First-principles data

crystal, system, theory, remark, segregation energy relative to the most stable site in bulk Mo (negative = favourable) [eV]
W transport along the coincidence interface of Mo(110) with β-Si3N4(0001), "matched at 15:2 surface cells, rotated by 19.5°, Si3N4 strained by 3.6% and 1.5%", DFT (PBEsol), the same calculation in r2SCAN missed its lab check; an idealized interface, -0.03
B diffusion along the Σ13 (431)[-111] symmetric tilt grain boundary in bcc Mo, -, DFT (PBEsol), the same calculation in r2SCAN missed its lab check, -2.59
H diffusion along the coincidence interface of Mo(110) with bcc Ta(110), "matched at 9:8 surface cells, rotated by 19.5°, Ta strained by 1.1% and 1.1%", DFT (PBEsol), the same calculation in r2SCAN missed its lab check; an idealized interface; the defect probably lies lower away from the interface; an atom of the conductor has entered the other material, -0.39
H interface diffusion at the Mo(110) ∥ TiN(111) CSL interface (Ti termination), "matched at 14:13 surface cells, rotated by 0.8°, TiN strained by 0.2% and -2.7%", DFT (PBEsol), the same calculation in r2SCAN missed its lab check; an idealized interface, -1.05